First-principles data

According to PBEsol+DMFT, Ca substituting for La (Ca_La) in rhombohedral LaNiO3 (substitution level 1/8) has a largest screened d-shell local moment in the paramagnetic phase of 0.527 μ_B and a largest unscreened (instantaneous) d-shell local moment of 1.334 μ_B.

At the PBEsol+DMFT level, Cu2MnGeSe4 (I-42m) shows a largest screened d-shell local moment in the paramagnetic phase of 4.454 μ_B and a largest unscreened (instantaneous) d-shell local moment of 4.499 μ_B.

According to PBEsol+DMFT, Co2In2SnSb (Cm) has a largest screened d-shell local moment in the paramagnetic phase of 0.226 μ_B, a largest unscreened (instantaneous) d-shell local moment of 1.360 μ_B and a quasiparticle mass renormalisation of 1.337.

According to PBEsol+DMFT, CoNi (P-6m2) has a largest screened d-shell local moment in the paramagnetic phase of 0.918 μ_B, a largest unscreened (instantaneous) d-shell local moment of 1.645 μ_B and a quasiparticle mass renormalisation of 2.322.

At the PBEsol+DMFT level, the neutral Cl vacancy (V_Cl) in Cs2TlMnCl6 (Fm-3m) (periodic cell with 40 atoms) shows a largest screened d-shell local moment in the paramagnetic phase of 4.736 μ_B and a largest unscreened (instantaneous) d-shell local moment of 4.765 μ_B.

According to PBEsol+DMFT, a neutral Sr-on-Au antisite in SrPd3Au2 (P6/mmm) (36-atom cell) has a largest screened d-shell local moment in the paramagnetic phase of 0.018 μ_B and a largest unscreened (instantaneous) d-shell local moment of 0.560 μ_B.

According to PBEsol+DMFT, the neutral Sc vacancy (V_Sc) in ScMnCo2C (P2/m) (periodic cell with 30 atoms) has a largest screened d-shell local moment in the paramagnetic phase of 2.024 μ_B and a largest unscreened (instantaneous) d-shell local moment of 2.613 μ_B.

At the PBEsol+DMFT level, a CaMnRhP2(1 0 0) slab (I-4m2) (film thickness 3.9 Å) shows a largest screened d-shell local moment in the paramagnetic phase of 3.466 μ_B and a largest unscreened (instantaneous) d-shell local moment of 3.610 μ_B.

According to PBEsol+DMFT, L10 MnAl has a largest screened d-shell local moment in the paramagnetic phase of 2.502 μ_B and a largest unscreened (instantaneous) d-shell local moment of 2.928 μ_B.

At the PBEsol+DMFT level, the (110) surface of MnCo4 (I4/m) (11.6 Å film) shows a largest screened d-shell local moment in the paramagnetic phase of 3.463 μ_B and a largest unscreened (instantaneous) d-shell local moment of 3.644 μ_B.

At the PBEsol+DMFT level, Co substituting for Ge (Co_Ge) in hexagonal GeSb4Te7 (P-3m1) (substitution level 1/4) shows a largest screened d-shell local moment in the paramagnetic phase of 1.722 μ_B and a largest unscreened (instantaneous) d-shell local moment of 1.852 μ_B.

According to PBEsol+DMFT, CrP4 (C2/c) has a largest screened d-shell local moment in the paramagnetic phase of 0.181 μ_B, a largest unscreened (instantaneous) d-shell local moment of 1.832 μ_B and a quasiparticle mass renormalisation of 1.230.

At the PBEsol+DMFT level, CrTiHfN3 (Cm) shows a largest screened d-shell local moment in the paramagnetic phase of 1.583 μ_B and a largest unscreened (instantaneous) d-shell local moment of 2.270 μ_B.

At the PBEsol+DMFT level, CrTi2ZrN4 (P4/mmm) shows a largest screened d-shell local moment in the paramagnetic phase of 2.712 μ_B and a largest unscreened (instantaneous) d-shell local moment of 3.066 μ_B.

According to PBEsol+DMFT, a NbNi8(1 0 0) slab (I4/mmm) (film thickness 3.7 Å) has a largest screened d-shell local moment in the paramagnetic phase of 0.520 μ_B, a largest unscreened (instantaneous) d-shell local moment of 1.767 μ_B and a quasiparticle mass renormalisation of 2.384.

According to PBEsol+DMFT, V6CrOs3Ru2 (Immm) has a largest screened d-shell local moment in the paramagnetic phase of 0.231 μ_B, a largest unscreened (instantaneous) d-shell local moment of 1.889 μ_B and a quasiparticle mass renormalisation of 1.250.

At the PBEsol+DMFT level, Nb substituting for Bi (site 1 of 2) in BiTaO4 (P-1) (1 in 4) shows a largest screened d-shell local moment in the paramagnetic phase of 1.824 μ_B and a largest unscreened (instantaneous) d-shell local moment of 2.083 μ_B.

At the PBEsol+DMFT level, VRu3Si2 (P4/mmm) shows a largest screened d-shell local moment in the paramagnetic phase of 0.483 μ_B and a largest unscreened (instantaneous) d-shell local moment of 1.887 μ_B.

At the PBEsol+DMFT level, a MnPdAl2(1 1 0) slab (P4/mmm) (film thickness 8.0 Å) shows a largest screened d-shell local moment in the paramagnetic phase of 2.871 μ_B and a largest unscreened (instantaneous) d-shell local moment of 3.157 μ_B.

According to PBEsol+DMFT, ferberite (FeWO4) (P2/c) has a largest screened d-shell local moment in the paramagnetic phase of 3.801 μ_B and a largest unscreened (instantaneous) d-shell local moment of 3.832 μ_B.

According to PBEsol+DMFT, Cr3Si (Pm-3n) has a largest screened d-shell local moment in the paramagnetic phase of 0.165 μ_B and a largest unscreened (instantaneous) d-shell local moment of 1.920 μ_B.

According to PBEsol+DMFT, the (010) surface of TaV2N (C2/m) (8.7 Å film) has a largest screened d-shell local moment in the paramagnetic phase of 0.275 μ_B, a largest unscreened (instantaneous) d-shell local moment of 1.865 μ_B and a quasiparticle mass renormalisation of 1.242.

According to PBEsol+DMFT, F substituting for O (F_O) in MnPbTeO6 (P312) (5.56% F doping) (remark: not the ground state) has a largest screened d-shell local moment in the paramagnetic phase of 3.911 μ_B and a largest unscreened (instantaneous) d-shell local moment of 3.998 μ_B.

According to PBEsol+DMFT, Sc4Co3Ga (P4/mmm) has a largest screened d-shell local moment in the paramagnetic phase of 0.256 μ_B and a largest unscreened (instantaneous) d-shell local moment of 1.430 μ_B.